Computed values

crystal & space group & theory & remark & relative energy vs. F$\bar{4}$3m ordering [meV atom⁻¹] \\
\hline
PtRhScMg & P$\bar{4}$2m, No. 111 & DFT-LDA & doubtful: it includes the strain energy of another functional's geometry & -6.497 \\